With SOGGA, we obtain for substitutional Sr on the Mo site (Sr_{Mo}) in A15 Mo₃Si (substitution level 1/24) a substitution energy of 4.96 eV.
Calculations on substitutional Mn on the Ge site (Mn_{Ge}) in L12 Ni₃Ge (substitution level 1/8) with DFT-HSE06 (remark: doubtful) yield a substitution energy of -1.31 eV.